Simulation summary

Q: What does r2SCAN+U+rVV10 give for tetragonal Ca1 Co2 O4 (No. 88)?
A: The lead of the best altermagnetic order over the best other is 7.8 meV per magnetic atom, the mean altermagnetic splitting is 0.068 eV and the largest altermagnetic splitting is 0.26 eV.